First-principles data

We ran vdW-DF2 on Hg at the Al position (Hg_Al) in Al2 Au1 Zr1 in #123 (1 in 16) (remark: doubtful) and found that its ΔE_sub is 1.47 eV. We ran r2SCAN meta-GGA on As at the vanadium position (As_V) in trirutile WV2O6 (1 in 8) and found that its ΔE_sub is 4.72 eV. When Fe at the Te position (Fe_Te) in hexagonal gallium(II) telluride in #194 (1 in 16) is calculated with r2SCAN+D3(BJ), the ΔE_sub is 3.86 eV. We ran DFT (PBEsol) on Pb at the Ta position (Pb_Ta) in N4 Nb2 Ta1 V1 in #25 (1 in 4) and found that its ΔE_sub is 7.62 eV. We ran HSE06 hybrid DFT on Cu at the Pt position (Cu_Pt) in Ba1 Pt1 Sr1 in #216 (1 in 8) (remark: doubtful: it includes the strain energy of another functional's geometry) and found that its ΔE_sub is 2.09 eV. We ran r2SCAN+rVV10 on Se at the Sb position (Se_Sb) in Bi1 Cu2 K4 Sb1 in #38 (1 in 4) (remark: doubtful: it includes the strain energy of another functional's geometry) and found that its ΔE_sub is -0.54 eV. When As at the N position (As_N) in N2 Sc4 Se3 in #12 (1 in 6) is calculated with SevenNet-0 (machine-learned potential), the ΔE_sub is 2.00 eV. When Al at the Zn position (Al_Zn) (site 2 of 2) in Ga1 Hf2 Zn3 in #69 (1 in 18) is calculated with PET-OMAD-S (machine-learned potential), the ΔE_sub is -0.23 eV. When Si substituting for Ge in Cu2ZnGeS2Te2 in Fmm2 (1 in 4) is calculated with r2SCAN+D3(BJ), the ΔE_sub is -0.41 eV. When W substituting for Pt in L12 PtNi3 in Pm-3m (1 in 8) is calculated with DFT (PBEsol), the ΔE_sub is -0.09 eV. We ran MACE-MPA-0 (machine-learned potential) on Se at the C position (Se_C) in vanadium aluminium carbide MAX phase in #194 (1 in 8) and found that its ΔE_sub is 3.57 eV. When As at the P position (As_P) in Hg1 Na1 O4 P1 in #63 (1 in 4) is calculated with PET-OMat-S (machine-learned potential), the ΔE_sub is 3.88 eV.